Simulation summary

NaYMn2O6 (R32) by DFT-HSE06 → theoretical energy band gap 2.57 eV
Ca4LaO(BO3)3 (lanthanum calcium oxyborate) (Cm) by DFT-HSE06 → theoretical energy band gap 6.06 eV
LiGaS2 (lithium thiogallate) (I-42d) by DFT-HSE06 → theoretical energy band gap 4.26 eV [measured: LiGaS2 (Pna21): band gap = 4.15 eV]
La2FeMoO8 (I-4) by r²SCAN+U → theoretical energy band gap 0.52 eV
BaFe2O2Se2 (C2/m) by DFT-HSE06 → theoretical energy band gap 2.63 eV
PbCdOCl2 (P21/c) by DFT-HSE06 → theoretical energy band gap 4.36 eV
Sr2LuSbO6 (R-3) by DD-r²SCANH with spin-orbit coupling → theoretical energy band gap 6.90 eV
Mn3Fe5 (P4/mmm) by DFT-r2SCAN → theoretical energy band gap 0.00 eV